Calculated properties

reaction iPr-dad* → CH3CH(CH3)NCHCHNC(CH3)CH3* + H* on Ni(111), iPr-dad: 1,4-diisopropyl-1,4-diazabutadiene by rev-vdW-DF2 -> C-H distance in the transition state (breaking bond) 1.54 Å, magnitude of the transition state's imaginary frequency (rigid slab) 947 cm-1, net Bader charge on the adsorbate in the transition state -0.71 e, zero-point correction to the forward barrier -0.19 eV
amorphous SiO₂ terminated with free OH groups at 1.4 per nm², etch step (*O)SiF3 + HF(g) + H2O(g) → *OH + H2O(g) + SiF4(g) (HF breaking the last Si-O back bond, with H2O as the proton's relay; once the site has reacted with 2 HF), Si center with bond distances of 1.56, 1.57 and 1.58 Å to F and 1.59 Å to O before reaction, 1.59 Å bond cleaved, 1.45 nm² simulation cell by transition-state theory on RPBE//r2SCAN+rVV10 (remark: r2SCAN+rVV10 missed its lab check on barriers; one patch of a glass that a learned potential made; one site of one small amorphous model; the surface is metastable, as it has a lower form) -> log10 of the rate constant of crossing the barrier in s⁻¹ (from the adsorbed state, 25 °C) 2.0, log10 of the rate constant of crossing the barrier in s⁻¹ (from the adsorbed state, 250 °C) 5.9
4H-carborundum, Ga_Si–Cl_C pair, 4H polytype, charge -1, spin 1/2, on the hexagonal site of C and the hexagonal site of Si, about C1 symmetry, nucleus: Si with 4 C at 1.88 to 1.89 Å and 1 Si at 2.64 Å, 2.64 Å from the atom with the most spin by hybrid DFT (HSE06) -> net spin on the atom (in its Voronoi cell) 0.057 electrons, net s spin on the atom (in its PAW sphere) 0.003 electrons, net p spin on the atom (in its PAW sphere) 0.002 electrons, net d spin on the atom (in its PAW sphere) 0.014 electrons
gaseous Al(OEt)3, name: triethoxoaluminium by binary-encounter-Bethe (BEB) theory on G0W0 levels//ωB97X-D3(BJ) (remark: not checked against measurements) -> electron-impact ionization rate coefficient (Maxwellian electrons, kT = 2 eV) 4.1e-16 m³/s, electron-impact ionization rate coefficient (Maxwellian electrons, kT = 3 eV) 3.9e-15 m³/s, electron-impact ionization rate coefficient (Maxwellian electrons, kT = 5 eV) 2.9e-14 m³/s, electron-impact ionization rate coefficient (Maxwellian electrons, kT = 10 eV) 1.6e-13 m³/s
columbium (space group Im3̄m), unsupported 1.82-nm-thick nanosheet with (111) faces, made, thickness of 19 atomic planes by PBEsol on rescaled r2SCAN geometries (remark: functionals differ widely on its moments) -> largest atomic magnetic moment 0.00 μB
diamond cubic elemental silicon, Hᵢ–Se_Si pair, charge 0, spin 1/2, about C3v symmetry, nucleus: Si with 4 Si at 2.35 to 2.36 Å, 5.84 Å from the atom with the most spin, mean of 3 alike by r2SCAN on HSE06 geometries (remark: the cell is far too small for this state) -> net spin on the atom (in its Voronoi cell) 0.005 electrons
Zn on Si's site near the interface of amorphous SiO2 on amorphous InGaZnO4, 5.7 Å into the amorphous SiO2 from interface 2, at a site bonded to 4 O by TASK (remark: one site in one model; shallow levels aren't counted; includes a wider rearrangement of the stack) -> stable charge with the Fermi level at the VBM of amorphous InGaZnO4 0.00 e, stable charge with the Fermi level at the CBM of amorphous InGaZnO4 -2 e
cyclo[C(C)CHCHCHCH](ads) on Rh(100) by rev-vdW-DF2 (remark: this method missed its lab check) -> formation energy (against CH4(g) and H2(g)) 5.05 eV
A-lanthanum sesquioxide, point defect Fe_La, total magnetic moment 5 μB for q = 0 and 4 μB for q = -1 by DFT (r2SCAN) (remark: the host also self-traps holes; such energies were too low in their lab check) -> vertical emission energy if radiative (hole capture at charge -1) 1.07 eV, vertical photoionization energy (hole release from charge 0) 3.83 eV
alpha-dibismuth tritelluride, point defect Cd_Bi, chemical potentials referenced to the elemental phases by hybrid DFT (HSE06) (remark: not checked against measurements) -> formation energy with Fermi level in mid gap -0.16 eV, most stable charge with Fermi level in mid gap -1 e, formation energy with Fermi level at valence band top (charge -1) 0.27 eV
hydroxylated monoclinic ZrO2(-111), with 4.5 bridging OH per nm², C atom (bonded to H, 2 C and Ru; one of 7 alike) of intact adsorbed Ru(EtCp)2, coverage 0.75 per nm² by r2SCAN on r2SCAN+rVV10 geometries -> Bader charge of C (ground state) -0.10 e, Bader charge of C (with the core hole, counting its charge) -1.20 e, adsorbate's gain of Bader electrons with the core hole (which overstates the charge transfer) 0.07, range of the initial-state C 1s shifts over the like atoms (highest less lowest) 0.10 eV
a free-standing (-111) film of 6 cation layers cut from monoclinic (P21/c) Hf0.5Zr0.5O2, Hf and Zr in alternate planes, with 2 H2O taken up on each face, doped with 1 La for Hf and 1 interstitial H per 44 Å² cell, dopants in the second cation layer at the face with the higher vacuum level before doping by r2SCAN+rVV10 (remark: not checked against measurements) -> mean effective coordination number of La 6.7, mean bond length of La 2.353 Å, mean Bader charge of La 2.16 e, shortest distance from La to H 3.21 Å, mean change in the bond vectors far from the dopants 0.02 Å
Ga-Zn-O in the amorphous phase (Ga:Zn at. ratio 1:1), O atom (bonded to 2 Ga and 1 Zn; 3.20 Å from the defect) at interstitial H (charge -1; as a hydroxyl; nearest metals Zn at 2.5 Å, Ga at 2.5 Å, Zn at 2.5 Å, Ga at 2.6 Å and Ga at 3.0 Å) by HSE06 on r2SCAN geometries (remark: such values missed their lab check; a learned potential made the glass; metals trap two of the electrons; includes a lasting rearrangement of the glass) -> quadrupole coupling C_Q of ¹⁷O 5.86 MHz
AlN(101̄0) with 1 ML NH₂ atop surface Al and 1 ML H atop surface N (one per site), band of the N-H stretch of weakly hydrogen-bonded NH bonded to Al and Hf (one mode per cell) at the reacting site after the step N-H* + Hf(NMe2)4 → N-Hf(NMe2)3* + HNMe2, in-plane cell area of 0.9 nm² by r2SCAN+rVV10 (remark: not checked against measurements; noisy force constants; the product may have lower forms) -> infrared intensity (per cell, field normal to the surface) 0.8 km/mol
antiparallel bilayer of CdI2-type ZnBr2 on SnS2 in AbC CbA stacking, stacking sequence read from the bottom up, capital letters denote anions, lattice-matched by strain by rev-vdW-DF2 (remark: not checked against measurements) -> electrostatic potential step (vacuum above minus below) 25.3 mV
free-standing (101) slab of tetragonal (P42/nmc) HfO₂ with 5 cation layers, Miller indices referred to a 3.6 × 3.6 × 5.2 Å cell, 5 H₂O adsorbed per 45 Å² surface cell on each side by r2SCAN on r2SCAN+rVV10 geometries (remark: the same calculation in r2SCAN+rVV10 missed its lab check; the bare film is only metastable; it may have no barrier to the lower form; only metastable) -> energy change from the bare film (per H2O taken up, negative if favorable) -1.052 eV
dissociation of adsorbed Al(CH₃)₃ into adsorbed Al(CH₃)₂ and CH₃ on Al-terminated Al₃Ta(110) with 15.1 preadsorbed F atoms per nm², in-plane cell area 1.4 nm² by rev-vdW-DF2 (remark: this method missed its lab check on clean surfaces' barriers; the surface itself rearranges; the layer rearranges into a lower form than its reference; the layer has a lower arrangement that the search missed; counts from the reactant's rearranged layer; the top may be too high, as its layer is in a higher form than the reactant's; the search may have missed a lower arrangement of the layer; may include a further rebuilding of the surface; the path may rise further; only an estimate, as no saddle converged) -> activation barrier from the adsorbed reactant 0.78 eV
bare α-Al2O3(0001), band of the C-H stretch of CH3 bonded to Si (the lower in wavenumber of 2 such; one mode per cell) at the reacting site after the step SiMe3Cl → SiMe3* + Cl*, 1.4 nm² cell by DFT (PBEsol) (remark: not checked against measurements; other bonds also changed, which the equation doesn't show; the product may have lower forms) -> infrared intensity (per cell, field normal to the surface) 13 km/mol
amorphous InGaZnO4 (cooled at 270 K/ps), O atom (bonded to 1 In and 3 Zn; 2.70 Å from the defect) at two interstitial H from a split H2 (charge 0; as one H on metal and a hydroxyl; the metals nearest to either H are Zn at 1.7 Å, In at 2.1 Å, Zn at 2.5 Å, Zn at 2.5 Å and In at 2.7 Å) by LAK on r2SCAN geometries (remark: such values missed their lab check; a learned potential made the glass) -> quadrupole coupling C_Q of ¹⁷O 2.74 MHz
(001)Si/HfO₂ structure, O atom (bonded to 3 Hf at 2.00 to 2.17 Å; 2.4 Å from the defect's centre; 7.1 Å into the amorphous HfO2 from the other interface) at an O vacancy (charge 0; 6.6 Å into the amorphous HfO2 from the interface) in a stack by r2SCAN ΔSCF on HSE06 geometries (remark: atoms' shifts narrowly missed their lab check; one small model of the interface) -> core-level O 1s binding-energy shift (relative to the mean line inside the amorphous HfO2 without the defect) -0.18 eV
PtAl2 (space group Fm-3m), I trapped at a vacancy of Pt, I next to 8 Al by r2SCAN+rVV10 on rescaled r2SCAN geometries (remark: not checked against measurements; the lowest interstitial has a host atom off its site, which may take a high barrier to reach; in the undisturbed crystal it would dissolve less, bind to vacancies much more strongly and perhaps move faster) -> binding energy of interstitial I to the vacancy (positive if they attract, without zero-point energy) 2.68 eV, binding energy of interstitial I to the vacancy (positive if they attract, with zero-point energy from r2SCAN) 2.68 eV
polar orthorhombic (Pca21) Hf₀.₅Zr₀.₅O₂ with Ce on 12.5% of the cation sites, lattice-matched to the polar phase's (111) plane under 0% biaxial strain, own minimum-energy orientation, cation disorder from a single Hf₁₄Zr₁₄Ce₄O₆₄ SQS by r2SCAN+rVV10 (remark: not checked against measurements) -> shortest edge of the pseudocubic cell 5.099 Å, middle edge of the pseudocubic cell 5.129 Å, longest edge of the pseudocubic cell 5.283 Å
amorphous oxide with a metal composition of In:Ga:Zn = 3:2:1, O atom (bonded to 3 In at 2.00 to 2.14 Å), quenched structure 6, no defects by DFT (r2SCAN) (remark: such values missed their lab check; a learned potential made the glass) -> quadrupole coupling C_Q of ¹⁷O 3.53 MHz, field-gradient asymmetry η 0.66
amorphous HfAl2O5, reaction Al-O + H2 → Al-H + H-O of one molecule with one Al-O bond, at one 1.66 Å bond picked for a low transition state, with the attacked Al bonded to 4 O, and the leaving O to 2 Al at an angle of 139° to the bond by transition-state theory on r2SCAN+rVV10 (remark: not checked against measurements; a learned potential made the glass; other bonds change too; the search is unsure in glasses with a metal; the attacked bond doesn't fully break; no tunnelling or back reaction) -> log10 of the rate constant in s⁻¹ (once the molecule is beside the bond, 400 °C) 6.2, log10 of the rate per bond in s⁻¹ (in equilibrium with the gas at 1 bar, 400 °C) -4.8, log10 of the rate constant in s⁻¹ (once the molecule is beside the bond, 900 °C) 8.7, log10 of the rate per bond in s⁻¹ (in equilibrium with the gas at 1 bar, 900 °C) -0.2
amorphous In-Ga oxide (In:Ga = 1:2), O atom (neighbours Ga at 1.88 Å (which has 4 O), Ga at 1.93 Å (4 O), In at 2.12 Å (6 O); 2.1 Å from the defect) at an O vacancy (charge +2; the missing O was bonded to 3 In and 1 Ga; nearest metals Ga at 2.3 Å, In at 2.3 Å, In at 2.4 Å, In at 2.7 Å and Ga at 2.9 Å), 1 eV broadening, energy scale calibrated to ZnO's measured peak by LAK with a full core hole on r2SCAN geometries (remark: not checked against measurements; a learned potential made the glass) -> peak cross-section of the O K-edge absorption (1st of 2 peaks) 1.22 Mb, peak cross-section of the O K-edge absorption (2nd of 2 peaks) 0.79 Mb
non-crystalline La₂Si₂O₇, reaction Si-O + NH3 → Si-NH2 + H-O of one molecule with one Si-O bond, reaction at Si in 4-fold O coordination, cleaving a representative 1.61 Å bond to O that is linked to 1 Si and 2 La at 95° and 139° to the cleaved bond by transition-state theory on r2SCAN+rVV10 (remark: not checked against measurements; a learned potential made the glass; other bonds change too; the search is unsure in glasses with a metal; the attacked bond doesn't fully break; no tunnelling or back reaction) -> log10 of the rate per bond in s⁻¹ (in equilibrium with the gas at 1 bar, 400 °C) -11.6, log10 of the rate per bond in s⁻¹ (in equilibrium with the gas at 1 bar, 900 °C) -4.4
clean, distorted cubic TaN(100) surface, C atom (bonded to 2 H, C and Ga; one of 2 alike) of intact adsorbed GaEt3, adsorbed at a surface density of 0.65 × 10¹⁴ per cm² by r2SCAN ΔSCF on r2SCAN+rVV10 geometries (remark: not checked against measurements; the thin slab distorts; the surface is metastable, as it has a lower form; the slab is probably too thin, so it may be 0.4 eV off) -> initial-state part of the C 1s shift (relative to C bonded to 2 H, C and Ga in gaseous GaEt3, after adding the adsorbate-free surface's work function) 0.16 eV
Ga vacancy near the interface of Al₂O₃ on In₀.₅Ga₀.₅As(001) with As surface termination, 5.4 Å into the In₀.₅Ga₀.₅As from interface 2, lower As-terminated (001) In₀.₅Ga₀.₅As surface against Al₂O₃, 4 As nearest neighbours by hybrid DFT (HSE06) (remark: one site in one model; one charge is only metastable; the defect moves or rebonds away from this site; includes a wider rearrangement of the stack; this method missed its lab check; includes rebonding) -> mass-weighted displacement ΔQ between the charge states (-1/-3) 33.9 amu^½ Å
gallium monoarsenide (space group F4̄3m), Si substituting for As at the Ga core of the full 60° dislocation, Burgers vector 1/2⟨110⟩, line along ⟨110⟩, glide plane (111), core structure: glide set, with a 5/7 ring and a single period, one defect per 16.0 Å of line by dielectric-dependent r2SCAN hybrid on r2SCAN geometries (remark: the same calculation in r2SCAN missed its lab check in Si; includes the potential of a charged line, which depends on the cell) -> binding energy to the dislocation (positive if they attract, charge -1) 0.38 eV
amorphous oxide with a metal composition of In:Ga:Zn = 2:3:1, O atom (bonded to 3 Ga; to 3 Ga and 1 Zn without the defect; 3.88 Å from the defect) at interstitial H (charge +1; as a hydroxyl; nearest metals Ga at 2.4 Å, In at 2.5 Å, Ga at 2.5 Å, Ga at 2.8 Å and Ga at 3.0 Å) by LAK on r2SCAN geometries (remark: such values missed their lab check; a learned potential made the glass; includes a lasting rearrangement of the glass) -> quadrupole coupling C_Q of ¹⁷O 4.50 MHz
HF/H₃PO₄-driven Si-O bond-breaking step of Si(OH)₂-O within the strained SiO₂ model ring Si(OH)₂O(SiH₂O)₂, in water, 3 more waters included explicitly, 1 mol dm⁻³ etchant with its components already associated, proceeds associatively by ωB97M-V/SMD//B3LYP-D4 (remark: this method missed its lab check) -> Gibbs energy of the reactant complex relative to the separated reactants (25 °C) 32.8 kJ/mol, Gibbs energy of the first transition state relative to the separated reactants (Si-F forms, 25 °C) 52.4 kJ/mol, Gibbs energy of the intermediate relative to the separated reactants (adduct, 25 °C) 34.3 kJ/mol, Gibbs energy of the second transition state relative to the separated reactants (Si-O breaks and H transfer, 25 °C) 43.6 kJ/mol, Gibbs energy of the product complex relative to the separated reactants (25 °C) -6.3 kJ/mol
amorphous oxide with a metal composition of In:Ga:Zn = 3:1:1, In atom (bonded to 5 O; 3.82 Å from the defect) at interstitial H (charge -1; as H on metal; nearest metals Zn at 1.6 Å, In at 2.3 Å, In at 2.6 Å, Zn at 3.7 Å and Ga at 3.7 Å) by HSE06 on r2SCAN geometries (remark: such values missed their lab check, which had only other elements; a learned potential made the glass; usually not the lowest form at this charge; includes a lasting rearrangement of the glass) -> quadrupole coupling C_Q of ¹¹⁵In -207 MHz